Crystal; Symmetry; Functional; DOS within ~0.2 eV of EF [states/eV per atom]; Average Fermi velocity [10⁵ m/s]
CuAl3; P-3m1; WC; 0.327; 10.01